Simulation summary

compound; space group; system; theory; remark; result
clean β-Si3N4(0001) slab; -; "surface N atom (bonded to 2 Si, and to Si of the adsorbate; 0.1 Å below the adsorbate-free surface's top heavy atom) beside reacted SiCl4 (split into Cl3Si (on N and Si) and Cl (on Si)), coverage 0.67 per nm²"; r²SCAN on r²SCAN+rVV10 geometries; "the surface is metastable, as it has a lower form; other products may be lower"; "Bader charge on N in the ground state -2.27 e; Bader charge on core-ionised N, counting the hole's positive charge -1.71 e"
wurtzite GaN; P63mc; F on N's site next to F on N's site, charge 0; r2SCAN; -; "Bader partial charge q on one nitrogen atom lying 4.2 Å from the defect center -1.61 e; Bader partial charge q on one gallium atom lying 4.4 Å from the defect center 1.62 e; Bader partial charge q on one nitrogen atom lying 4.4 Å from the defect center -1.61 e; Bader partial charge q on one nitrogen atom lying 4.5 Å from the defect center -1.61 e; Bader partial charge q on one nitrogen atom lying 4.6 Å from the defect center -1.59 e"
OH-terminated amorphous InGaZnO4 (6.9 OH nm⁻²); -; "N atom (bonded to 2 C and Zr, and to Ga of the surface; N-C 1.47 to 1.48 Å, N-Zr 2.26 Å, N-surface Ga 2.07 Å) of intact adsorbed ZrCp(NMe2)3, coverage 0.86 per nm²"; r²SCAN on r²SCAN+rVV10 geometries; "one small patch, and a learned potential made the glass; the surface is metastable, as it has a lower form; at best metastable, as a reacted form is lower"; "Bader charge on N in the ground state -1.28 e; Bader charge on core-ionised N, counting the hole's positive charge -1.21 e; increase in the adsorbate's Bader electron population with the core hole (an overestimate of the charge transfer) 0.23"
OH-terminated amorphous Al2O3 (7.2 OH nm⁻²); -; "N atom (in C10H31N5Ta; bonded to 2 C and Ta; one of 4 alike) of reacted Ta(NMe2)5 (turned into C10H31N5Ta (with H from the slab, on O)), coverage 0.45 per nm²"; r²SCAN on r²SCAN+rVV10 geometries; "one small patch, and a learned potential made the glass; the surface is metastable, as it has a lower form; other products may be lower"; "Bader charge on N in the ground state -1.29 e; Bader charge on core-ionised N, counting the hole's positive charge -1.19 e; increase in the adsorbate's Bader electron population with the core hole (an overestimate of the charge transfer) 0.08; full span of initial-state N 1s XPS shifts within the set of like atoms (highest − lowest) 0.38 eV"
AlN(10-10), with one NH2 on each top Al and one H on each top N; -; "surface N atom (bonded to 3 Al, and to Al of the adsorbate; 1.7 Å below the adsorbate-free surface's top heavy atom) beside the adsorbed product of the step N-AlMeCl* + NH3 → N-AlCl(NH2)* + CH4 (earlier: AlMe2Cl monomer binds at N-H and loses Me as CH4), coverage 1.08 per nm²"; r²SCAN on r²SCAN+rVV10 geometries; the product may have lower forms; "Bader charge on N in the ground state -2.40 e; Bader charge on core-ionised N, counting the hole's positive charge -1.77 e"
OH-terminated amorphous SiO2 (4.1 OH nm⁻²); -; "N atom (in C8H18N2W; bonded to C and W; one of 2 alike) of the adsorbed product of the step O-H* + O-W(NtBu)2(NMe2)* → (O)2W(NtBu)2* + HNMe2 (earlier: W(NtBu)2(NMe2)2 binds at O-H and loses NMe2 as HNMe2), coverage 0.69 per nm²"; r²SCAN on r²SCAN+rVV10 geometries; "one small patch, and a learned potential made the glass; the surface is metastable, as it has a lower form; the product may have lower forms"; "Bader charge on N in the ground state -1.15 e; Bader charge on core-ionised N, counting the hole's positive charge -1.05 e; increase in the adsorbate's Bader electron population with the core hole (an overestimate of the charge transfer) 0.23; full span of initial-state N 1s XPS shifts within the set of like atoms (highest − lowest) 0.11 eV"
clean (-111)-oriented monoclinic ZrO2 surface; -; "N atom (in C3H8N; bonded to 2 C, and to Zr of the surface) of the adsorbed product of the step Hf(NEtMe)4 → Hf(NEtMe)3* + NEtMe*, coverage 0.75 per nm²"; r²SCAN on r²SCAN+rVV10 geometries; the product may have lower forms; "Bader charge on N in the ground state -1.27 e; Bader charge on core-ionised N, counting the hole's positive charge -1.21 e; increase in the adsorbate's Bader electron population with the core hole (an overestimate of the charge transfer) 0.32"
gaseous tris(dimethylamido)indium (In(NMe2)3); -; "N atom (bonded to 2 C and In; one of 3 alike), isolated molecule"; r²SCAN on r²SCAN+rVV10 geometries; -; "Bader charge on N in the ground state -1.25 e; Bader charge on core-ionised N, counting the hole's positive charge -1.18 e"
IrAl; Pm-3m, #221; bound N–vacancy pair, with the vacancy on the Al site,, N next to 3 Al and 2 Ir; r2SCAN; the real crystal is probably full of vacancies, unlike this ideal one; "Bader charge on N -1.84 e; V_Bader(N) 10.6 Å³"
bare Ir(111); -; N atom (bonded to N and C, and to Ir of the surface) of intact adsorbed benzotriazole, coverage 0.98 per nm²; r²SCAN on r²SCAN+rVV10 geometries; -; "Bader charge on N in the ground state -0.65 e; Bader charge on core-ionised N, counting the hole's positive charge -0.81 e; increase in the adsorbate's Bader electron population with the core hole (an overestimate of the charge transfer) 0.91"
1 ML H(fcc)/Ru(0001); -; "N atom (bonded to 2 C and Zr; one of 3 alike) of intact adsorbed Zr(NMe2)4, coverage 0.99 per nm²"; r²SCAN on r²SCAN+rVV10 geometries; "partly dissociated, with a bond stretched by over 18%; a bond of the surface opens; the hole is probably overscreened in this small cell; a charge-transfer final state, so the main line may lie higher"; "Bader charge on core-ionised N, counting the hole's positive charge -1.19 e; increase in the adsorbate's Bader electron population with the core hole (an overestimate of the charge transfer) 0.56"
TiN(001)/m-HfO2(010)/TiN(001) (+3.7 O/nm²); -; "N atom (bonded to 6 Ti at 2.08 to 2.17 Å; 3.0 Å from the defect's centre; 2.1 Å into the electrode from the electrode's outer plane) at an N vacancy (4.2 Å into the electrode from the electrode's outer plane) in a stack"; r2SCAN; one small model of the interface; Bader charge on N in the ground state -1.85 e